First-principles data

| crystal | space group | case | method | remark | result |
|---|---|---|---|---|---|
| isolated neutral Si–Rh atom pair | - | lowest electronic state found, head-on collision, by centre-of-mass energy | scalar-relativistic MP2 | not checked against measurements | r_min at 1000 eV 0.528 angstrom; r_min at 3000 eV 0.3581 angstrom |
| amorphous Si₃N₄ surface with 4.3 NH₂ nm⁻² and 4.3 NH nm⁻² | - | reaction N-H* + MoO2Cl2 → N-MoO2Cl* + HCl at a full inhibitor layer of phenol (bound by phenol → C6H5O* + H*; 1.7 per nm²), less one molecule per cell,, 1.16 nm² cell | HSE06-D3(BJ)//r2SCAN+rVV10 | not checked against measurements; its edge-sharing tetrahedra may be unusually reactive; one patch of a glass that a learned potential made; the slab has a lower form | transition-state energy relative to the separated reactants -0.77 eV; ΔE‡ (from the adsorbed state) 0.94 eV; overall reaction energy, separated reactants to separated products -0.54 eV |
| α-cristobalite SiO2(101) with 4.9 single silanols per nm² | - | reaction O-Hf(C5H5)(NMe2)2* + H2O → O-Hf(NMe2)2(OH)* + CpH (co-reactant's ligand exchange; following O-H* + HfCp(NMe2)3 → O-Hf(C5H5)(NMe2)2* + HNMe2; the grafted Hf is bonded to one O of the surface), 1.63 nm² cell | ωB97M-V//r2SCAN+rVV10 | not checked against measurements | adsorption energy prior to reaction, negative for binding -0.70 eV; reaction energy ΔE, separated reactants → separated products 0.23 eV; best-site reaction energy including product desorption, from separated reactants to separated products (best of the sites found) 0.16 eV; energy change from separated reactants to products still adsorbed on the surface -0.27 eV; ΔE_des of the gaseous product 0.50 eV |
| antipolar o-Hf₀.₅Zr₀.₅O₂ (Pbca) with Ge substituted at 9.38% of the cation sites | - | stress-free, one quasi-random Zr15Hf14Ge3O64 cell | DFT-LDA | not checked against measurements | relative energy (polar Pca2_1 phase = 0) 27.5 meV per formula unit |
| amorphous InGaZnO4 (cooled at 270 K/ps) | - | O atom (bonded to 2 Ga and 2 Zn at 1.86 to 2.21 Å), defect-free, quenched sample 4 | r2SCAN with semicore states | such values missed their lab check; a learned potential made the glass | ¹⁷O quadrupolar coupling constant C_Q -3.89 MHz |
| the reaction RuOF4* + H* → RuOF3* + HF* on Ru(0001) | - | - | r2SCAN+rVV10//rev-vdW-DF2 | this method puts whole depositions too far uphill | ΔE of reaction with adsorbates at infinite separation 0.52 eV |
| zinc-blende AlP | F-43m | interstitial Ti | DD-RSH-CAM | - | nearest-neighbor Ti-P distance (charge state +3) 2.38 angstrom; nearest-neighbor Ti-Al distance (charge state +2) 2.59 angstrom |
| In-Ga-Zn oxide (amorphous, 4:1:1 metal atomic ratio) | - | In atom (bonded to 5 O; 3.49 Å from the defect) at an O vacancy holding one H (charge +1; as H on metal; the missing O was bonded to 2 In, 1 Ga and 1 Zn; nearest metals In at 2.1 Å, Ga at 2.1 Å, In at 2.2 Å, Zn at 2.4 Å and Zn at 3.4 Å) | r2SCAN meta-GGA | such values missed their lab check, which had only other elements; a learned potential made the glass | nuclear quadrupole interaction constant C_Q(¹¹⁵In) -191 MHz; electric field gradient asymmetry parameter 0.85 |
| monoclinic Hf₀.₅Zr₀.₅O₂, space group P21/c, with Ge substituted on 6.25% of the cation sublattice | - | clamped to the polar phase's (001) plane at +3% biaxial strain, in its own lowest orientation, one quasi-random Hf15Zr15Ge2O64 cell | DFT-LDA | not checked against measurements | tr(ε^S)/3 (static, relative) 19.0; clamped static ε_⊥ with the long axis and the twofold axis in-plane 20.9; direction-averaged optical permittivity 5.10; minimum principal value of the static relative permittivity tensor at fixed strain 16.5; intermediate principal static dielectric constant at constant strain 19.7; highest principal static relative permittivity at constant strain 20.9 |
| Mo₃Si | Pm3̄n | suspended (110)-oriented film, 0.43 nm in thickness,, 5 atomic layers, both faces Si-terminated | RPBE on rescaled r2SCAN geometries | - | density of states at the Fermi level 0.705 states/(eV atom) |
| tetragonal (P42/nmc) HfO2 with V on 12.5% of the cation sites and compensating vacancies on 3.12% of the cation sites | - | stress-free, one quasi-random Hf27V4O64 cell | r2SCAN meta-GGA | not checked against measurements; the tetragonal cell is distorted, and is tetragonal only on average | direction-averaged optical permittivity 4.92 |
| In-doped SiGe (F-43m, 3.7×10²⁰ cm⁻³, 1.56% of Ge sites substituted) | - | ordered alloy, periodic array of neutral dopants, at the undoped r2SCAN lattice, no spin-orbit coupling | LAK on r2SCAN geometries | not checked against measurements | relative band velocity at E_F (doped/undoped, with the dopant-array band-folding correction) 0.93; spectral weight of the band crossing E_F after unfolding 80 %; proportion of the band's wavefunction weight on In sites at E = E_F 6.1 %; host band weight on the substitution site before doping (at the Fermi surface) 0.9 % |